Relaxed structures from a DFT study of Cu on In's site at the In core of the Lomer edge dislocation in InP (F-43m)

They can include metastable forms and reference structures, such as a clean host or a free molecule. Learned potentials proposed many of the starting structures, and made any amorphous part.

The defect in the dipole's cell (CuIn279P280, charge -1, net moment 1 μB), relaxed in r2SCAN:
560
Lattice="20.6708 -20.9767 -2.0937 20.6722 20.9767 2.0832 0 0 16.707" pbc="T T T"
In 20.734 -18.854 -0.049
P 18.757 -17.27 -0.026
P 22.856 -17.289 -0.011
In 21.258 -12.794 -0.008
In 25.39 -12.822 -0.01
In 17.208 -12.666 -0.006
In 13.127 -12.455 -0.004
P 27.548 -11.359 -0.008
P 23.341 -11.276 -0.007
P 19.28 -11.215 -0.005
P 11.018 -11.101 -0.003
P 15.233 -11.112 -0.005
In 8.94 -6.92 -0.003
In 13.088 -6.925 -0.004
In 17.182 -6.839 -0.005
In 21.195 -6.75 -0.006
In 25.353 -6.745 -0.007
In 29.582 -6.657 -0.008
In 33.81 -6.652 -0.008
P 11.016 -5.545 -0.003
P 6.923 -5.437 -0.003
P 15.105 -5.439 -0.004
P 19.12 -5.235 -0.005
P 23.231 -5.233 -0.006
P 27.41 -5.183 -0.008
P 35.972 -5.176 -0.009
P 31.691 -5.065 -0.008
In 9.614 -1.236 -0.002
In 12.368 -1.231 -0.004
In 16.306 -0.85 -0.004
Cu 1.569 -0.773 0.002
In 5.627 -0.813 -0.002
In 20.467 -0.772 -0.006
In 24.68 -0.74 -0.007
In 28.965 -0.652 -0.008
In 34.439 -0.653 -0.008
In 38.776 -0.738 -0.01
In 4.185 2.108 2.012
P 20.224 -20.227 2.082
In 19.012 -15.788 2.062
In 23.121 -15.816 2.07
P 21.109 -14.273 2.077
P 25.273 -14.327 2.079
P 17.129 -14.111 2.075
In 19.291 -9.768 2.082
In 23.358 -9.774 2.081
In 27.544 -9.809 2.08
In 11.015 -9.695 2.085
In 15.216 -9.706 2.083
P 8.915 -8.327 2.086
P 13.12 -8.334 2.084
P 17.268 -8.263 2.083
P 25.446 -8.266 2.081
P 21.309 -8.23 2.082
P 29.616 -8.214 2.08
In 11.012 -4.138 2.087
In 7.041 -4.015 2.082
In 14.969 -4.019 2.084
In 18.889 -3.771 2.083
In 23.009 -3.746 2.082
In 27.259 -3.669 2.081
In 36.144 -3.66 2.078
In 31.7 -3.512 2.079
P 9.063 -2.589 2.088
P 12.958 -2.581 2.085
P 5.244 -2.276 2.084
P 16.78 -2.284 2.084
P 20.874 -2.227 2.083
P 25.04 -2.213 2.082
P 38.35 -2.216 2.072
P 29.36 -2.121 2.08
P 34.026 -2.122 2.079
In 8.481 2 2.079
In 13.527 2.005 2.084
In 17.825 2.177 2.083
In 22.007 2.21 2.082
In 26.099 2.248 2.082
In 37.289 2.23 2.072
In 29.917 2.754 2.076
In 33.47 2.751 2.082
P 11.017 3.202 2.085
P 6.436 3.591 2.08
P 15.578 3.604 2.084
P 19.849 3.712 2.083
P 23.981 3.763 2.082
P 27.808 4.067 2.08
P 35.582 4.057 2.079
P 31.693 4.467 2.08
In 8.94 7.998 2.085
In 13.099 8.007 2.085
In 17.317 8.173 2.084
In 21.447 8.204 2.083
In 25.5 8.332 2.081
In 29.576 8.53 2.08
P 11.017 9.601 2.086
P 15.158 9.628 2.085
P 19.364 9.715 2.084
P 23.426 9.776 2.082
P 27.476 9.88 2.081
In 25.502 14.163 2.081
In 17.38 14.263 2.085
In 21.5 14.26 2.083
P 19.48 15.786 2.084
P 23.573 15.771 2.082
P 21.819 18.906 3.993
In 1.545 -0.821 4.107
In 23.752 17.299 4.137
In 20.699 -18.788 4.164
P 22.85 -17.273 4.169
P 18.725 -17.227 4.168
In 21.257 -12.796 4.166
In 25.39 -12.821 4.167
In 17.21 -12.672 4.164
In 13.128 -12.456 4.172
P 27.548 -11.359 4.169
P 23.34 -11.277 4.169
P 19.28 -11.218 4.169
P 11.018 -11.101 4.173
P 15.235 -11.116 4.169
In 8.937 -6.919 4.174
In 13.088 -6.928 4.174
In 17.181 -6.841 4.172
In 21.194 -6.752 4.171
In 25.352 -6.746 4.17
In 29.58 -6.658 4.168
In 33.806 -6.654 4.167
P 11.016 -5.547 4.175
P 6.922 -5.434 4.171
P 15.104 -5.44 4.172
P 19.119 -5.236 4.171
P 23.231 -5.234 4.171
P 27.409 -5.183 4.169
P 35.968 -5.178 4.166
P 31.689 -5.065 4.168
In 9.636 -1.231 4.174
In 12.377 -1.227 4.175
In 16.309 -0.851 4.173
In 5.694 -0.844 4.171
In 20.468 -0.772 4.171
In 24.68 -0.74 4.17
In 28.963 -0.652 4.168
In 34.421 -0.653 4.167
In 38.701 -0.747 4.158
P 7.922 0.609 4.173
P 14.1 0.612 4.172
P 3.722 0.728 4.158
P 18.283 0.731 4.172
P 22.478 0.763 4.171
P 26.693 0.824 4.17
P 36.682 0.818 4.166
P 30.571 1.373 4.167
P 32.804 1.37 4.171
In 11.016 4.797 4.172
In 6.642 5.08 4.164
In 15.385 5.099 4.172
In 19.586 5.19 4.171
In 23.707 5.232 4.17
In 27.692 5.505 4.168
In 35.69 5.494 4.166
In 31.69 5.823 4.168
P 8.911 6.431 4.173
P 13.12 6.439 4.173
P 17.43 6.661 4.172
P 21.599 6.724 4.171
P 25.593 6.894 4.169
P 29.584 7.134 4.169
P 33.799 7.127 4.167
In 11.021 11.163 4.174
In 15.17 11.183 4.172
In 19.349 11.223 4.171
In 23.408 11.229 4.169
In 27.484 11.289 4.169
P 17.262 12.726 4.168
P 25.432 12.73 4.166
P 13.09 12.767 4.173
P 21.394 12.765 4.168
In 19.779 17.3 4.166
In 4.194 2.156 6.247
In 25.497 14.172 6.243
P 19.476 15.771 6.24
P 23.564 15.786 6.227
P 20.219 -20.219 6.259
In 18.999 -15.763 6.259
In 23.117 -15.805 6.259
P 21.105 -14.265 6.259
P 25.272 -14.325 6.258
P 17.115 -14.095 6.261
In 19.291 -9.772 6.26
In 23.357 -9.777 6.258
In 27.543 -9.81 6.258
In 11.015 -9.696 6.262
In 15.219 -9.714 6.261
P 8.915 -8.327 6.262
P 13.123 -8.339 6.261
P 17.268 -8.266 6.26
P 25.444 -8.268 6.258
P 21.308 -8.232 6.259
P 29.615 -8.214 6.257
In 11.015 -4.134 6.262
In 7.048 -4.017 6.261
In 14.972 -4.022 6.261
In 18.89 -3.772 6.26
In 23.009 -3.747 6.259
In 27.257 -3.669 6.257
In 36.125 -3.667 6.255
In 31.694 -3.515 6.256
P 9.065 -2.588 6.262
P 12.964 -2.582 6.261
P 5.24 -2.284 6.261
P 16.782 -2.285 6.261
P 20.874 -2.228 6.26
P 25.04 -2.213 6.259
P 38.333 -2.214 6.254
P 29.358 -2.121 6.257
P 34.017 -2.121 6.256
In 8.487 1.996 6.261
In 13.529 2.004 6.261
In 17.825 2.177 6.26
In 22.006 2.21 6.259
In 26.097 2.248 6.259
In 37.28 2.237 6.253
In 29.912 2.756 6.255
In 33.464 2.754 6.258
P 11.016 3.202 6.262
P 6.444 3.599 6.261
P 15.579 3.605 6.261
P 19.849 3.713 6.26
P 23.98 3.764 6.259
P 27.804 4.07 6.257
P 35.573 4.063 6.257
P 31.688 4.47 6.258
In 8.938 7.996 6.261
In 13.098 8.006 6.261
In 17.316 8.172 6.26
In 21.448 8.204 6.259
In 25.5 8.332 6.257
In 29.576 8.53 6.257
P 11.016 9.599 6.261
P 15.157 9.627 6.259
P 19.363 9.714 6.259
P 23.426 9.776 6.257
P 27.476 9.88 6.257
In 17.368 14.252 6.255
In 21.505 14.253 6.256
P 22.85 -17.273 8.348
P 18.725 -17.226 8.35
In 25.39 -12.822 8.349
P 27.547 -11.359 8.347
P 23.34 -11.277 8.348
In 13.089 -6.928 8.348
In 17.182 -6.842 8.348
In 21.195 -6.752 8.347
In 25.351 -6.747 8.346
In 29.579 -6.659 8.345
In 33.802 -6.657 8.345
P 11.019 -5.546 8.35
P 15.106 -5.442 8.349
P 19.12 -5.237 8.348
P 23.231 -5.234 8.347
P 27.409 -5.183 8.346
P 35.964 -5.18 8.345
P 31.687 -5.066 8.345
In 12.379 -1.229 8.349
In 16.31 -0.852 8.349
In 20.468 -0.772 8.348
In 24.679 -0.74 8.347
In 28.962 -0.652 8.345
In 34.417 -0.653 8.345
In 38.696 -0.748 8.344
P 14.101 0.612 8.349
P 18.283 0.731 8.348
P 22.478 0.763 8.348
P 26.693 0.824 8.347
P 36.68 0.82 8.344
P 30.569 1.373 8.344
P 32.803 1.371 8.347
In 15.385 5.099 8.349
In 19.586 5.191 8.349
In 23.707 5.233 8.348
In 27.69 5.507 8.346
In 35.686 5.497 8.345
In 31.686 5.826 8.346
P 13.119 6.439 8.35
P 17.43 6.662 8.349
P 21.599 6.726 8.348
P 25.591 6.896 8.347
P 29.581 7.138 8.348
P 33.794 7.13 8.345
In 15.167 11.179 8.348
In 19.348 11.221 8.347
In 23.411 11.229 8.345
In 27.481 11.293 8.341
P 17.26 12.723 8.344
P 25.429 12.739 8.335
P 13.088 12.765 8.349
P 21.395 12.763 8.343
In 19.698 17.231 8.344
In 23.796 17.213 8.34
P 21.817 18.757 8.336
In 20.698 -18.788 8.354
In 21.257 -12.796 8.352
In 17.21 -12.672 8.357
In 13.126 -12.455 8.351
P 19.28 -11.218 8.351
P 11.017 -11.1 8.351
P 15.235 -11.116 8.353
In 8.941 -6.918 8.351
P 6.924 -5.436 8.35
In 9.639 -1.233 8.35
In 5.703 -0.855 8.352
In 1.554 -0.781 8.352
P 7.923 0.607 8.351
P 3.737 0.73 8.352
In 11.017 4.796 8.35
In 6.643 5.086 8.351
P 8.912 6.432 8.351
In 11.019 11.162 8.35
P 20.223 -20.227 10.435
In 23.121 -15.816 10.448
P 21.109 -14.273 10.441
P 25.273 -14.327 10.437
P 17.129 -14.112 10.446
In 19.291 -9.768 10.438
In 23.358 -9.774 10.436
In 27.543 -9.809 10.435
In 11.014 -9.694 10.439
In 15.215 -9.706 10.438
P 8.914 -8.326 10.439
P 13.119 -8.334 10.438
P 17.267 -8.263 10.438
P 25.445 -8.266 10.435
P 21.309 -8.23 10.436
P 29.616 -8.214 10.434
In 11.016 -4.135 10.438
In 7.047 -4.017 10.44
In 14.972 -4.022 10.438
In 18.89 -3.772 10.436
In 23.009 -3.747 10.435
In 27.257 -3.669 10.434
In 36.125 -3.667 10.434
In 31.694 -3.515 10.434
P 9.065 -2.588 10.438
P 12.965 -2.582 10.438
P 5.24 -2.284 10.442
P 16.782 -2.286 10.437
P 20.874 -2.228 10.436
P 25.04 -2.213 10.435
P 38.333 -2.214 10.434
P 29.358 -2.121 10.434
P 34.017 -2.121 10.434
In 8.487 1.997 10.442
In 13.529 2.004 10.438
In 17.825 2.177 10.437
In 22.006 2.21 10.436
In 26.097 2.248 10.435
In 37.28 2.237 10.435
In 29.912 2.756 10.432
In 33.464 2.753 10.436
P 11.016 3.202 10.439
P 6.445 3.599 10.442
P 15.579 3.605 10.438
P 19.849 3.713 10.437
P 23.98 3.764 10.436
P 27.804 4.07 10.434
P 35.573 4.062 10.433
P 31.688 4.469 10.434
In 8.938 7.996 10.441
In 13.098 8.007 10.439
In 17.316 8.173 10.438
In 21.448 8.206 10.436
In 25.5 8.334 10.435
In 29.571 8.536 10.435
P 11.016 9.599 10.439
P 15.158 9.628 10.438
P 19.364 9.716 10.437
P 23.427 9.78 10.435
P 27.471 9.89 10.435
In 25.514 14.148 10.434
In 17.355 14.237 10.438
In 21.505 14.237 10.436
P 19.467 15.749 10.437
P 23.578 15.751 10.435
In 19.012 -15.788 10.456
In 4.194 2.156 10.457
P 18.759 -17.271 12.544
P 22.856 -17.29 12.528
In 21.258 -12.794 12.526
In 25.39 -12.822 12.526
In 17.208 -12.666 12.527
In 13.127 -12.455 12.527
P 27.548 -11.359 12.523
P 23.341 -11.276 12.524
P 19.28 -11.215 12.526
P 11.018 -11.101 12.527
P 15.233 -11.112 12.527
In 8.937 -6.918 12.528
In 13.087 -6.925 12.526
In 17.181 -6.84 12.526
In 21.195 -6.751 12.525
In 25.352 -6.746 12.523
In 29.58 -6.658 12.523
In 33.806 -6.654 12.523
P 11.015 -5.545 12.526
P 6.921 -5.434 12.53
P 15.104 -5.439 12.528
P 19.12 -5.236 12.525
P 23.231 -5.233 12.524
P 27.41 -5.183 12.523
P 35.968 -5.178 12.524
P 31.69 -5.065 12.523
In 9.636 -1.231 12.526
In 12.377 -1.228 12.525
In 16.309 -0.851 12.526
In 5.694 -0.844 12.533
In 20.468 -0.772 12.525
In 24.68 -0.74 12.524
In 28.963 -0.652 12.523
In 34.421 -0.653 12.524
In 38.701 -0.747 12.53
P 7.922 0.609 12.53
P 14.1 0.612 12.527
P 3.721 0.729 12.546
P 18.283 0.73 12.525
P 22.478 0.762 12.524
P 26.693 0.824 12.523
P 36.681 0.818 12.522
P 30.57 1.373 12.521
P 32.804 1.37 12.523
In 11.016 4.797 12.529
In 6.642 5.08 12.539
In 15.385 5.099 12.526
In 19.587 5.19 12.525
In 23.707 5.233 12.524
In 27.691 5.506 12.523
In 35.69 5.494 12.524
In 31.688 5.825 12.522
P 8.911 6.431 12.529
P 13.12 6.44 12.527
P 17.43 6.662 12.526
P 21.599 6.726 12.524
P 25.593 6.896 12.523
P 29.583 7.137 12.521
P 33.798 7.127 12.522
In 11.02 11.162 12.527
In 15.168 11.18 12.528
In 19.348 11.221 12.528
In 23.411 11.229 12.526
In 27.48 11.294 12.528
P 17.26 12.724 12.532
P 25.429 12.739 12.535
P 13.089 12.766 12.528
P 21.394 12.763 12.53
In 19.698 17.231 12.53
In 23.796 17.213 12.53
P 21.817 18.757 12.534
In 20.734 -18.857 12.568
In 1.545 -0.821 12.597
P 20.404 -20.389 14.614
In 19.005 -15.776 14.612
In 23.115 -15.817 14.612
P 21.107 -14.268 14.613
P 25.272 -14.33 14.612
P 17.122 -14.104 14.614
In 19.291 -9.767 14.614
In 23.358 -9.774 14.612
In 27.545 -9.809 14.611
In 11.015 -9.695 14.615
In 15.216 -9.706 14.614
P 8.915 -8.327 14.616
P 13.12 -8.333 14.615
P 17.268 -8.263 14.614
P 25.446 -8.266 14.612
P 21.309 -8.23 14.613
P 29.617 -8.213 14.611
In 11.011 -4.136 14.615
In 7.041 -4.014 14.62
In 14.969 -4.019 14.616
In 18.889 -3.771 14.613
In 23.009 -3.746 14.612
In 27.259 -3.669 14.611
In 36.143 -3.66 14.612
In 31.7 -3.513 14.611
P 9.062 -2.587 14.613
P 12.958 -2.58 14.615
P 5.244 -2.276 14.619
P 16.78 -2.284 14.615
P 20.874 -2.227 14.613
P 25.04 -2.213 14.612
P 38.349 -2.216 14.616
P 29.36 -2.121 14.611
P 34.025 -2.122 14.612
In 8.481 2 14.623
In 13.527 2.005 14.615
In 17.825 2.177 14.613
In 22.007 2.21 14.612
In 26.099 2.248 14.612
In 37.289 2.231 14.616
In 29.916 2.755 14.61
In 33.47 2.752 14.611
P 11.017 3.202 14.616
P 6.436 3.59 14.624
P 15.579 3.604 14.615
P 19.85 3.712 14.613
P 23.981 3.764 14.612
P 27.808 4.068 14.611
P 35.581 4.057 14.611
P 31.693 4.468 14.61
In 8.94 7.998 14.617
In 13.099 8.007 14.616
In 17.316 8.172 14.615
In 21.448 8.204 14.613
In 25.5 8.332 14.612
In 29.576 8.53 14.611
P 11.017 9.6 14.616
P 15.158 9.628 14.617
P 19.363 9.714 14.616
P 23.426 9.777 14.614
P 27.476 9.88 14.612
In 25.497 14.172 14.626
In 17.368 14.253 14.622
In 21.505 14.253 14.617
P 19.476 15.771 14.634
P 23.565 15.786 14.645
In 4.184 2.107 14.693
P 3.56 0.641 16.706
P 7.902 0.606 16.705
P 14.092 0.609 16.703
P 18.281 0.73 16.702
P 22.477 0.762 16.701
P 26.694 0.824 16.7
P 36.718 0.8 16.697
P 30.578 1.37 16.697
P 32.813 1.368 16.7
In 11.018 4.798 16.704
In 6.648 5.083 16.705
In 15.386 5.099 16.703
In 19.587 5.189 16.702
In 23.707 5.232 16.701
In 27.692 5.505 16.699
In 35.689 5.494 16.698
In 31.69 5.823 16.698
P 8.915 6.435 16.705
P 13.121 6.44 16.704
P 17.43 6.661 16.703
P 21.599 6.724 16.701
P 25.593 6.894 16.7
P 29.584 7.134 16.699
P 33.798 7.127 16.698
In 11.021 11.164 16.704
In 15.171 11.183 16.705
In 19.35 11.223 16.703
In 23.408 11.23 16.702
In 27.484 11.289 16.7
P 17.263 12.727 16.708
P 25.432 12.73 16.703
P 13.091 12.767 16.705
P 21.394 12.765 16.705
In 19.777 17.3 16.709
In 23.751 17.3 16.734
P 21.818 18.906 16.878
